Computed values

Calculations on Ti₂BiRbO₆ (No. 160) with DFT-HSE06 yield a calculated E_g of 4.05 eV. Calculations on SrBaCl₄ (No. 26) with r2SCAN+rVV10 yield a formation enthalpy of -2.98 eV/atom.